Calculated properties

formula, space group, functional, mass-specific isochoric heat capacity at 298 K [J/(g K)]
orthorhombic SrEr2S4, No. 62, DFT (r2SCAN), 0.295
bodieite (Bi2(SO4)(TeO3)2), -, DFT (r2SCAN), 0.323